Crystal  System  Functional  Remark  Energy of the heaped or upright form less the flat-lying form [eV]
Au cluster with 5 atoms on W(110)  unreacted with the surface  RPBE  the same calculation in r2SCAN+rVV10 missed its lab check  0.55
Pt_4/(2×2)-O/Ru(0001) (θ_O = 0.25 ML, O at hcp sites)  unreacted with the surface  r²SCAN+rVV10  this method missed its lab check; a larger cell may hold a lower, longer shape; rests on an intact structure that is metastable against reacting with the surface; the slab's magnetism may be an artefact  0.73
6 Ir atoms clustered on an α-cristobalite SiO$_{2}$(101) surface having 4.9 single surface hydroxyls (one OH per Si) per nm²  unreacted with the surface  r²SCAN+rVV10  this method missed its lab check; may include a change of the surface itself; rests on an intact structure that is metastable against reacting with the surface; the program warned about an electronic state; the flat form isn't level  -1.01
a 4-atom In cluster on hydroxylated α-Al2O3(0001), with 15.3 bridging OH per nm²  unreacted with the surface  DFT-PBEsol  the same calculation in r2SCAN+rVV10 missed its lab check  0.35
cluster of 4 Ti atoms on the clean Ta termination of θ-TaN(0001)  unreacted with the surface  RPBE  the same calculation in r2SCAN+rVV10 missed its lab check  2.21
Mo_5 on clean TiN(100)  unreacted with the surface  r²SCAN+rVV10  this method missed its lab check; the program warned about an electronic state  -0.20
Ta cluster with 6 atoms on Cu(111)  unreacted with the surface  RPBE  the same calculation in r2SCAN+rVV10 missed its lab check; a larger cell may hold a lower, longer shape  -0.65
a 4-atom Ta cluster on Ti(0001)  unreacted with the surface  RPBE  the same calculation in r2SCAN+rVV10 missed its lab check; the slab's magnetism may be an artefact  1.75
Al_4 on clean W-terminated WC(0001)  unreacted with the surface  r²SCAN+rVV10  this method missed its lab check; a larger cell may hold a lower, longer shape  1.69
Al_6 on clean MgO(100)  unreacted with the surface  rev-vdW-DF2  the same calculation in r2SCAN+rVV10 missed its lab check  0.14
6-atom Cu cluster on bare bixbyite In2O3(111)  unreacted with the surface  HSE06+D3(BJ)//r²SCAN+rVV10  the same calculation in r2SCAN+rVV10 missed its lab check  -0.08
a 3-atom Cu cluster on monolayer MoS2  unreacted with the surface  DFT-PBEsol  the same calculation in r2SCAN+rVV10 missed its lab check  -0.29
Mo_4 on tetragonal W$_{2}$N (β-Mo$_{2}$N type), clean (001) surface  unreacted with the surface  RPBE  the same calculation in r2SCAN+rVV10 missed its lab check; rests on an intact structure that is metastable against reacting with the surface; the surface is metastable, as it has a lower form  1.27
a 5-atom Pd cluster on graphene  unreacted with the surface  r²SCAN+rVV10  this method missed its lab check  -1.31
3-atom Ta cluster on CH$_{3}$-terminated Si(111), with one CH$_{3}$ per top-layer Si atom  unreacted with the surface  r²SCAN+rVV10  this method missed its lab check; may include a change of the surface itself; rests on an intact structure that is metastable against reacting with the surface  -0.82
cluster of 5 Zn atoms on a WSe$_{2}$ monolayer  unreacted with the surface  r²SCAN+rVV10  this method missed its lab check; a larger cell may hold a lower, longer shape  -0.01